Simulation summary

| Compound | Space group | Theory | Result | experimental value |
|---|---|---|---|---|
| pyrite-type OsO2 | - | r2SCAN meta-GGA | DOS(EF) (with SOC) 0.41 per eV per atom; SOC-corrected cohesive energy 5.49 eV/atom | OsO2 (P42/mnm): cohesive energy 5.47 eV per atom (heats of formation) |
| Hf5Zr2Co2Pd | P4/mbm | r2SCAN meta-GGA | DOS(EF) (with SOC) 0.97 per eV per atom | - |
| ordered Ta0.5Nb0.5W7 | Cmmm | r2SCAN meta-GGA | DOS(EF) (with SOC) 0.33 per eV per atom; SOC-corrected cohesive energy 7.56 eV/atom | - |
| LaIr2Al9 | I4_1/amd | r2SCAN meta-GGA | DOS(EF) (with SOC) 0.38 per eV per atom; SOC-corrected cohesive energy 4.72 eV/atom | - |
| BaPtGa6 | P4/mmm | r2SCAN meta-GGA | DOS(EF) (with SOC) 0.28 per eV per atom | - |
| CaPd6Bi2 | P-3m1 | r2SCAN meta-GGA | DOS(EF) (with SOC) 0.49 per eV per atom | - |
| PaNp2S6 | Immm | r2SCAN meta-GGA | DOS(EF) (with SOC) 0.50 per eV per atom | - |
| Sr2InBiN | P4/mmm | r2SCAN+rVV10 | DOS(EF) (with SOC) 0.17 per eV per atom | - |